Computed values

[DFT-PBEsol] Ag3 Se2 Ta1 Te2 in Cmm2, no. 35: mass density = 6.393 g/cm³, average distance from each atom to its closest neighbor = 2.572 Å, unit-cell parameter a = 8.511 Å, length of lattice vector b = 9.038 Å, c-axis lattice parameter = 6.198 Å, ⟨d⟩ from the Ag site to its 6 NNs = 2.806 Å
[PET-MAD-S 1.6 (machine-learned potential)] Au1 Cu1 Sn2 in P3̄m1, no. 164: elastic constant C44 = 30.79 GPa